DFT results

Ru(0001)-(2×2) with 0.25 ML of O in hcp sites, surface Ru atom (bonded to 9 Ru, and to Xe of the adsorbate; 1.2 Å below the adsorbate-free surface's top heavy atom) beside reacted XeF2 (split into Xe (on Ru) and 2 × F (on Ru)), adsorption density 0.99 nm⁻² by r²SCAN ΔSCF on r²SCAN+rVV10 geometries (remark: its lab check passed, but had no case like this; other products may be lower) -> core-level Ru 3d5/2 binding energy (from the Fermi level, calibrated to one measured line) 279.56 eV, core-level Ru 3d5/2 binding-energy shift (relative to the substrate's own line) -0.44 eV, initial-state part of the Ru 3d5/2 shift (relative to the substrate's own line) -0.40 eV, final-state (screening) part of the Ru 3d5/2 shift (relative to the substrate's own line) -0.04 eV